Calculated properties

crystal & space group & system & functional & remark & electron band mass [m₀] \\
\hline
InTaO3 & C2/m & - & PBEsol & - & 0.59 \\
Mg4BiSbP2O12 & Amm2, No. 38 & - & PBEsol & - & 0.81 \\
SrAs2Se2S2 & P1, No. 1 & - & r2SCAN & - & 0.35 \\
TiP2O6F2 & P-3, No. 147 & - & HSEsol & doubtful & 1.79 \\
Hf3PtS8 & P2/m & - & TASK & - & 0.81 \\
FeSeS & P2_1/c, No. 14 & - & TASK & - & 1.46 \\
ScBiSb2Se6 & Cm, No. 8 & atomically thin sheet, 1 layer thick & HISS & - & 0.20 \\
Os4Sb4Te3S & P1, No. 1 & - & r2SCAN & doubtful & 0.61 \\
3R-Lu2CCl2 & - & atomically thin sheet, 1 layer thick & LDA & - & 0.29 \\
Ti4Fe3RuAl8 & P-43m & - & SCAN & - & 3.72 \\
ordered ZnS0.8Se0.2 & I-4, No. 82 & - & r2SCAN & - & 0.18 \\
Sr2HfPbO6 & P21/c & - & PBEsol & - & 0.50 \\